Simulation summary

Task: estimate the HISS result for V_Ga decorated with H near the a-Al$_{2}$O$_{3}$/a-InGa$_{3}$Zn$_{2}$O$_{8}$ interface (2.2 Å into the amorphous InGa3Zn2O8 from interface 1) (remark: one site in one model; includes a wider rearrangement of the stack; the same calculation in HSE06 missed its lab check).
Answer: trap energy E$_{T}$ − E$_{V}$ for the +2/+1 transition, with respect to the a-InGa$_{3}$Zn$_{2}$O$_{8}$ valence band 1.57 eV and trap energy E$_{T}$ − E$_{V}$ for the +1/0 transition, with respect to the a-InGa$_{3}$Zn$_{2}$O$_{8}$ valence band 1.96 eV

Q: What does DFT-HSE06 give for a Ga vacancy (V_Ga) near the interface of an a-HfO$_{2}$ film on a-InGa$_{3}$Zn$_{2}$O$_{8}$ (3.0 Å into the amorphous InGa3Zn2O8 from interface 1) (remark: one site in one model; the glass itself may hold the carrier; includes a wider rearrangement of the stack; this method missed its lab check)?
A: The trap energy E$_{T}$ − E$_{V}$ for the 0/-3 transition, with respect to the a-InGa$_{3}$Zn$_{2}$O$_{8}$ valence band is 2.20 eV.